Within DFT-r2SCAN, TiCu3Zn9 in C2/m is found to have a C11 of 163 GPa, a C12 of 70.6 GPa, a C13 of 77.4 GPa, a C22 of 182 GPa, a C23 of 94.7 GPa and a C33 of 173 GPa.

Zr4Ga2S in C2/m was studied in DFT-r2SCAN, where its C44 equals 83.5 GPa, its C55 equals 64.5 GPa, its C66 equals 106 GPa, its C15 equals 17.4 GPa, its C25 equals -0.2 GPa and its C35 equals -17.5 GPa.

ZnBeSe2 in Cm was studied in DFT-r2SCAN, where its C44 equals 37.9 GPa, its C55 equals 45.8 GPa, its C66 equals 34.1 GPa, its C15 equals 13.3 GPa, its C25 equals -5.2 GPa and its C35 equals -3.7 GPa.

Within r²SCAN+rVV10, Sb4O5Cl2 in P2_1/c is found to have a C46 of -1.0 GPa.